First-principles data

According to r2SCAN meta-GGA, CaHo2Mg2Al15 (R-3m) has a volume per atom of 18.4 Å^3/atom.
At the r2SCAN meta-GGA level, Li2MgTiO4 (Pc) shows an ε(0) of 6.8. As measured, Li2MgTiO4 (rock salt structure, Fm-3m) has a static permittivity of 17.25 (ceramic, at about 9.86 GHz, sintered at 1360 C).
According to HSE06 hybrid DFT, trigonal AlSi4C4N (#156) has a calculated minimum direct energy gap of 3.83 eV.
At the r2SCAN meta-GGA level, orthorhombic ZnNH2F (#33) shows a high-frequency dielectric constant ε∞ of 2.66, a lowest optical phonon frequency at Γ of 66 cm-1, a highest Γ-point phonon frequency including LO–TO splitting of 3501 cm-1 and an average frequency ω_avg of the polar lattice vibrations of 170 cm-1.
According to r2SCAN meta-GGA, Mg4RhPtAgCd (P4/mmm) has a K0 of 94 GPa.
According to r²SCAN+rVV10, orthorhombic AlAg3Te3 (#20) has a magnetic moment of 0.00 μ_B/atom.
According to HSE06 hybrid DFT, rhombohedral AlGeSi3Te (#166) has a calculated minimum direct energy gap of 1.80 eV.
At the r²SCAN+DMFT at 600 K with no U on the anions level, tetragonal NiCaN (#131) (double counting: following, bands: r2scan, kelvin: 600, wavelength: 5000) shows a calculated paramagnetic-state gap in the dynamical mean-field theory calculation of optical properties of 0.0 eV, a reflectivity at 5000 nm (DMFT) of 77 %, an α_DMFT(λ = 5000 nm) of 36.1 per μm, a DMFT optical conductivity integrated up to 0.5 eV, normalized to the band-structure value of 85 %, a solar absorptance αs of a planar surface (DMFT) of 59 % and a DMFT luminous transmittance of a 10 nm thick metallic film of 69 %.